DFT results

Au9HgSn2 (C2, No. 5), +3% (001) biaxial strain by r²SCAN -> volume 19.2 Å³ per atom
orthorhombic Mo2C, pressure: 5 GPa by LDA -> longest distance from C to its first shell of neighbours 2.090 Å, change in volume -1.463 %
KLuS2 (R-3m, No. 166), pressure: 0.5 GPa by PBEsol -> lowest optical phonon at the zone centre (negative if imaginary) 104.5 cm⁻¹
ZrSiC2 (P63mc, No. 186) by SevenNet-0 (machine-learned potential) -> elastic constant C44 41.32 GPa, Poisson's ratio (Hill average) 0.349, longitudinal speed of sound in a polycrystal 7.725 km/s, transverse speed of sound in a polycrystal 3.723 km/s, elastic Debye temperature 524.7 K
δ2-MoN by LDA -> density of states within about 0.2 eV of the Fermi level 0.480 states/eV per atom, mean Fermi velocity 6.858 10⁵ m/s
Hf3ZrO8 (Cmmm) by LAK -> theoretical band gap 4.13 eV
YInGa2O6 (P-3m1, No. 164) by PBEsol -> electron effective mass 0.29 electron masses
GaBNAs (P-6m2, No. 187), constrained to the AlBNAs lattice by HSE06@PBE -> theoretical smallest direct gap 1.040 eV